Computed values

Hf3Nb3C4 (space group P3m1), at 2.5 GPa | r²SCAN | mean atomic volume: 14.1 Å³ per atom
BaSrHf2O6 (space group R3m) | MACE-MPA-0+D3(BJ) (machine-learned potential) | mean atomic volume: 14.3 Å³ per atom